Computed values

| Compound | Space group | Theory | Result |
|---|---|---|---|
| double perovskite cesium silver indium bromide | - | an optimally tuned hybrid (PBE-based) | tuned share of exact exchange at short range 43.3 %; spread of the Wannier function that it's tuned on 1.91 Å² |
| CaBiUN2 | No. 63 | r²SCAN+rVV10 | density 8.53 g/cm³; cohesive energy 5.30 eV/atom; states at Fermi level 0.21 per eV per atom |
| Fe3Rh4Sb | No. 123 | r2SCAN | formation energy -0.16 eV per atom |
| LiMgAs | No. 129 | HSE06 | theoretical band gap 2.01 eV |
| Na3POS3 (sodium trithiophosphate) | No. 36 | HSE06 | theoretical band gap 4.08 eV |
| Zr2ReCo3 | P63/mmc | r2SCAN | largest atomic moment 1.46 μB; magnetisation 0.00 T; size of the spin polarisation at Fermi level 0.0 %; lead of parallel spins over the best other order -33.6 meV per magnetic atom |
| La2Bi | I4/mmm | r2SCAN | largest atomic moment 0.28 μB; magnetisation 0.11 T; size of the spin polarisation at Fermi level 14 %; lead of parallel spins over the best other order 6 meV per magnetic atom |
| Rb2AgCuCl6 | I4/mmm | HSEsol | volume 25.3 Å³ per atom |
| CaCu2Ge2 | No. 139 | r2SCAN | formation energy -0.41 eV per atom |
| Li5Ni3O8 | No. 13 | r2SCAN | theoretical least direct gap 0.70 eV |
| LiMg4GaO6 | No. 151 | r2SCAN | electronic permittivity by r2SCAN 3.19 |
| ThAuIn | No. 216 | r2SCAN | theoretical least direct gap 0.36 eV |